First-principles data

With r2SCAN+rVV10, we obtain for a Pb adatom on Ru(0001) a d_min(adatom–Ru) at the lowest-energy adsorption site of 2.81 Å, an elevation above the unadsorbed surface's outermost atom at the energetically lowest site of 2.30 Å, a net Bader charge at the lowest-energy adsorption site of 0.37 e and an absolute Hirshfeld spin moment of the adatom at its most stable site of 0.00 μB.